Calculated properties

GGA-PBEsol predicts that gallium on the cadmium site in Mg2Ag3Cd3 [P-6m2] (substituted fraction x = 1/9) has a density of states within about 0.4 eV of the Fermi level of 0.277 states/eV per atom. DD-r2SCANH gives a neutral oxygen monovacancy (next to 2 Cd and 2 Zn) in CdZnO2 [Cmmm] (32-atom supercell) a calculated widest gap near the Fermi level of 2.356 eV and a calculated gap between filled and empty levels of 2.356 eV. MS-PBEl predicts that a (100)-oriented surface of Y2Au2Bi [P4/mbm] (3.9 Å slab) has a density of states within about 0.2 eV of the Fermi level of 0.528 states/eV per atom. HSE06 predicts that CsRb3Cd4O2Se4 [P1] has an energy of mixing from Cs2Cd2OSe2 and Rb2Cd2OSe2 in the C2/m structure of 2.036 meV/atom. mTASK predicts that a sheet of NbMo4SSe9 [Cm] (2 layers) (remark: doubtful) has a work function of 5.42 eV. MN15 predicts that aluminum on the mercury site in CuHgF5 [P-1] (substituted fraction x = 1/4) has a net spin moment of the cell of 1 μB and a largest spin moment on one atom of 1.142 μB. GGA-PBEsol predicts that a (110)-oriented slab of VWFe2 (~8 Å thick, outermost Fe replaced by Ni) has a work function of 4.43 eV. GGA-PBEsol gives a (100)-oriented surface of ScCuSSe [C2/m] (18.6 Å slab) a calculated band gap of 0.52 eV. SCAN+rVV10 predicts that Pt substituting for Fe (14-fold site) in VFe4Al3 [P4/mmm] (1 in 16) (remark: doubtful) has a density of states within about 0.4 eV of the Fermi level of 0.515 states/eV per atom, a spin polarisation near the Fermi level of -12.55 %, a net spin moment of the cell of 3.674 μB and a largest spin moment on one atom of 1.635 μB. HSE06 gives a (100)-oriented surface of ScNiSi3 [Cmmm] (7.6 Å slab) a calculated band gap of 0.00 eV. MACE-MPA-0 (machine-learned potential) gives the neutral tin self-interstitial in TiSnSe2Te2 [P2/m] (vs. pure elements, 24 atoms/cell) (remark: doubtful: it includes the strain energy of another functional's geometry) a formation energy of 0.22 eV. PET-MAD-S 1.6 (machine-learned potential) predicts that In4GaAs5 [I-4] has a volume of 27.2 Å³/atom.